Computed values

r²SCAN+rVV10 run on α-cristobalite SiO₂(101) with 2.4 trimethylsilyl-capped oxygen atoms and 2.4 OH groups per nm², gain peak (mostly the antisymmetric deformation of CH3 bonded to Si) in the infrared difference spectrum (after less before, reacting groups only, field normal to the surface, 20 cm-1 line width) of the step O-H* + SiMe3(NMe2) → O-SiMe3* + HNMe2, A_cell = 1.6 nm² (remark: such values missed their lab check in r2SCAN+rVV10; one of several forms of this termination; the product may have lower forms) finished: band position (harmonic approximation) = 1447 cm-1
r²SCAN+rVV10 run on hydroxylated monoclinic HfO2(-111), with 2.3 terminal OH and 2.3 bridging OH per nm², reaction O-H* + O-ZrCl3* → (O)2ZrCl2* + HCl (later ligand exchange; following O-H* + ZrCl4 → O-ZrCl3* + HCl; the grafted Zr is bonded to two O and one OH of the surface), 1.31 nm² cell finished: TS bond length of the new H-Cl bond = 1.34 Å, TS bond length of the scissile O-H bond = 1.78 Å, TS bond length of the scissile Hf-Cl bond = 3.02 Å, TS bond length of the scissile Zr-Cl bond = 2.98 Å, lower bound on the imaginary frequency of the transition state = 235 cm-1